formula  system  functional  remark  initial-state Ga 1s binding-energy shift (relative to its element's mean in the defect-free film) [eV]  initial-state Ga 1s binding-energy shift (relative to the same atom without the defect) [eV]
glassy InGaZnO$_{4}$  Ga atom (bonded to 4 O; 3.96 Å from the defect) at an O vacancy holding two H (charge 0; as two H on metals; the missing O was bonded to 2 Ga and 1 Zn; nearest metals Ga at 1.9 Å, Zn at 2.1 Å, Ga at 2.5 Å, Ga at 3.1 Å and Zn at 3.4 Å)  r2SCAN meta-GGA  not checked against measurements; a learned potential made the glass; with the core hole its sign may differ  0.22  0.07